DFT results

PET-OMat-S (machine-learned potential) gives PdFeTe$_{2}$Se$_{2}$ (P2/m) (remark: doubtful: it relaxed to a cell whose proportions differ from the given one's by over 8%) a Hill shear modulus of 13.47 GPa and an E$_{Hill}$ of 35.73 GPa.